Calculated properties

With ωB97X-D3(BJ), we obtain for gaseous La(iPr-fmd)⁺ (doublet, rearranged, cation of: (N,N'-diisopropylformamidinato)lanthanum) a ZPVE of 5.908 eV.
With r2SCAN+rVV10//rev-vdW-DF2, we obtain for the reaction Ru(acac)3* → Ru(CH3C(O)CC(CH3)O)(acac)2* + H* on Ru/Si-terminated CsCl-type RuSi(110) (acac: acetylacetonate) (remark: the same calculation in rev-vdW-DF2 missed its lab check; the barrier may be too low, as DFT didn't follow the whole path) a forward activation barrier from the adsorbed reactant of 0.92 eV and a transition-state energy referenced to the vapor-phase reactant of -0.48 eV.
Calculations on the C_Al–Oᵢ complex in alpha-alumina (charge -3, C1 symmetry, atom: the defect's C, with 2 O and 1 Al as neighbours) with r²SCAN yield a highest local vibrational mode (LVM) frequency with only this atom allowed to move of 1364 1/cm, a middle principal Einstein frequency of the atom with the rest of the lattice held fixed of 1267 1/cm and a single-atom vibrational frequency in the softest direction with all other atoms frozen of 556 1/cm.
Calculations on Ga on As's site in CuAu-I ordered InGaAs2 (P-4m2) (net spin 0 μB at charge 0 and 1 μB at charge -1) with r²SCAN (remark: one charge would lose its carrier to a band; this method missed its lab check) yield a (0/−) charge transition level above the VBM of 0.38 eV and a (0/−) charge transition level below the CBM of -0.08 eV.
With r2SCAN-D4/SMD//B3LYP-D4 with no outer waters and a literature proton hydration energy, we obtain for the aqueous equilibrium [FeCl2(H2O)4]⁺ ⇌ [FeCl2(OH)(H2O)2] + H2O + H⁺ (remark: the same calculation in ωB97M-V/SMD missed its lab check; the method's mean absolute error on like measurements is 4.0 log units) a pKa value at 25 °C of 0.0.
With B2GP-PLYP-D3(BJ)//ωB97X-D3(BJ), we obtain for the gas-phase ion-pair formation e⁻ + SbH2(NMe2) → SbH2⁻ + NMe2⁺ + e⁻ (remark: not checked against measurements; a ground state's spin is unsure; the ion is taken intact, though it has a lower isomer) a thermodynamic threshold (T = 0 K) of 9.62 eV.
With r2SCAN+rVV10, we obtain for Sn_W in 2H-tungsten diselenide (remark: this charge state isn't settled) a Bader charge on Sn for defect charge state q = 0 of 1.33 e.
Calculations on F on O's site in amorphous In-Ga oxide (In:Ga = 2:1) (at an O site originally bonded to Ga at 1.81 Å, In at 2.14 Å, In at 2.28 Å) with HSE06 (remark: a learned potential made the glass; not checked against measurements; one site in one model) yield a V_O filling energy per ½F₂ (charge 0 vacant, +1 occupied, εF at the CBM, negative if energy is released) of -4.78 eV and a V_O filling energy per ½F₂ (charge +2 vacant, +1 occupied, εF at the CBM, negative if energy is released) of -3.91 eV.
With r2SCAN+rVV10, we obtain for vacancy-compensated Cd-doped ZrO₂ (monoclinic, P21/c) with 3.12% Cd on cation sites and 1.56% vacancies on O sites (zero external stress, random alloy modelled by one Zr₃₁CdO₆₃ SQS) (remark: not checked against measurements) an energy relative to the polar o-phase (Pca2_1) of -32.7 meV per formula unit.
With PBEsol (partly with r2SCAN force constants) + T-matrix and Boltzmann transport, we obtain for B on Be's site in wurtzite BeO (P63mc) (charge +1, no free-carrier scattering, 1e20 defects/cm³, averaged over directions) (remark: the same calculation in r2SCAN missed its lab check on dopants that give free carriers; the defect's scattering is probably a little low) a κL (300 K, defect IFC perturbation only) of 273 W/m-K.
Calculations on adsorbed H₂O on bare Al(111) (non-dissociative adsorption, θ = 0.91 nm⁻²) with r2SCAN+rVV10 yield an adsorption-induced work function change of -0.56 eV.
Calculations on a 4-atom Sb cluster on the bare TiN(100) surface (energetically preferred flat adsorption geometry) with r2SCAN+rVV10 yield a shortest Sb-Sb distance in the cluster of 2.83 Å, a nearest-neighbour distance to surface Ti of 2.99 Å, a Q_Bader of the cluster of -1.21 e, a ms of the cluster (Hirshfeld, net) of 0.0 μB and an adhesion energy relative to the free cluster frozen in its supported geometry (positive = bound) of 4.58 eV.
With HSE06-D3(BJ)//r2SCAN+rVV10, we obtain for the etch step (*Ge)(*Si)(*SiF)SiF + HF(g) → (*Si)(*SiF)SiF2 + *GeH (HF breaking the Si-Ge back bond; Ge in place of one of the site's Si neighbours) on silicon (100) surface in the 2×1 reconstruction with one fluorine atom at each end of every dimer (periodic slab with a lateral area of 1.18 nm²) (remark: r2SCAN+rVV10 missed its lab check on barriers) a barrier height ΔE‡ above the adsorbed pre-reaction complex of 1.57 eV, an ETS (relative to separated reactants) of 1.26 eV and a backward activation energy Ea,b of 1.67 eV.
Calculations on H incorporated interstitially just under the mixed Co–Si termination of CoSi(100) (1.3 H atoms/nm², lowest-energy site 2.15–4.3 Å below the surface) with BEEF-vdW on rescaled rev-vdW-DF2 geometries (remark: the same calculation in rev-vdW-DF2 missed its lab check on pure metals) yield an energy relative to adsorbed H of 1.06 eV.
With rev-vdW-DF2, we obtain for SiClF3 adsorbed on Si-terminated IrSi(011) (axes b < a < c) (remark: this method missed its lab check) a ΔE_ads (negative for stable adsorption) of -0.31 eV and an energy of formation from HF(g), SiH₄(g), HCl(g) and H₂(g) of -4.95 eV.
With r2SCAN with semicore states, we obtain for an In atom (bonded to 6 O at 2.07 to 2.42 Å) in amorphous InGaZnO4 (cooled at 270 K/ps) (defect-free, quenched sample 3) (remark: such values missed their lab check, which had only other elements; a learned potential made the glass) a ¹¹⁵In quadrupolar coupling constant C_Q of 243 MHz.
With PBEsol ΔSCF on r2SCAN+rVV10 geometries, we obtain for an N atom (in a molecule with no bond to the surface; bonded to 2 H and C) of intact adsorbed aniline on amorphous SiO₂ with a surface Si-CH₃ density of 4.1 nm⁻² (adsorption density 0.69 nm⁻²) (remark: not checked against measurements; one small patch, and a learned potential made the glass) a N 1s photoemission binding-energy shift ΔEb from the N site bonded to 2 H and C in an isolated aniline molecule of -1.71 eV.
Calculations on the dissociation step *CH₃NC(CH₃)(O)NCH₃ → *CH₃NC(CH₃)O + *CH₃N on the (111) facet of Ir with optB88-vdW//rev-vdW-DF2 (remark: the same calculation in rev-vdW-DF2 missed its lab check) yield a forward activation barrier from the adsorbed reactant of 0.31 eV.
With r2SCAN ΔSCF on r2SCAN+rVV10 geometries, we obtain for a C atom (in CH3; bonded to 3 H, and to 3 Mo of the surface) of the adsorbed product of the step Pt(MeCp)Me3 → Pt(MeCp)Me2* + Me* on adsorbate-free Mo(110) (adsorption density 0.89 nm⁻²) (remark: not checked against measurements; the product may have lower forms) a core-level C 1s binding-energy shift (relative to C bonded to 3 H and C in gaseous Pt(MeCp)Me3, after adding the adsorbate-free surface's work function) of -2.06 eV, an initial-state part of the C 1s shift (relative to C bonded to 3 H and C in gaseous Pt(MeCp)Me3, after adding the adsorbate-free surface's work function) of 1.31 eV and a final-state (screening) part of the C 1s shift (relative to C bonded to 3 H and C in gaseous Pt(MeCp)Me3, after adding the adsorbate-free surface's work function) of -3.37 eV.
With r²SCAN, we obtain for a threefold-coordinated N with a dangling bond (bonded to three Ga) near SiO₂/GaN interfaces on polar GaN faces (1.0 Å into the GaN from interface 2, the N face, (000-1), of GaN against SiO2, total charge 0, reaction: among the atoms of N-H + H′2, a step that breaks H-H and forms N-H and Si-H) (remark: one path at one site in one model; not checked against measurements) an energy change of the reaction (products minus reactants) of 0.14 eV.
Calculations on polar orthorhombic (Pca21) ZrO2 with Mg on 3.12% of the cation sites and W on 3.12% of the cation sites (stress-free, one quasi-random Zr30MgWO64 cell) with r2SCAN+rVV10 (remark: not checked against measurements) yield an average ion-clamped dielectric constant ε∞ of 5.08.
Calculations on a pair of neutral Ne and Au atoms in vacuum (b = 0 trajectory on the lowest electronic state found, as a function of relative translational energy) with scalar-relativistic MP2 (remark: not checked against measurements) yield an internuclear separation at closest approach for E = 1000 eV of 0.528 Å and an internuclear separation at closest approach for E = 3000 eV of 0.3611 Å.
With transition-state theory on optB88-vdW//r2SCAN+rVV10, we obtain for the reaction Hf(NMe2)4 → HfC8H24N4(H)* (in which the surface's O-H bond parts, with what it took from the surface in brackets; Hf(NMe2)4 = tetrakis(dimethylamido)hafnium) at a full inhibitor layer of pyrrole (bound by pyrrole + OH* → C4H4N* + H2O; 3.3 per nm²), less one molecule per cell, on a-HfO₂ with an OH site density of 6.7 sites/nm² (1.19 nm² surface unit cell, gas-phase pressure of 10 Pa) (remark: not checked against measurements; a product has no bond to the surface, and might desorb; from a constrained structure, not a true saddle; one patch of a glass that a learned potential made; the product can fall back, so it assumes a further step that takes 1 s; with estimated vibrations) a base-10 logarithm of the per-site net rate in s⁻¹ at 150 °C, assuming no competing reactions of 1.6, a base-10 logarithm of the per-site net rate in s⁻¹ at 250 °C, assuming no competing reactions of -2.2 and a base-10 logarithm of the per-site net rate in s⁻¹ at 350 °C, assuming no competing reactions of -5.2.
Calculations on Cr_Sc in L12 scandium trialuminide (Pm3̄m, no. 221) with r²SCAN (remark: not checked against measurements) yield an isotropic elastic dipole (positive for lattice expansion) of -4.0 eV.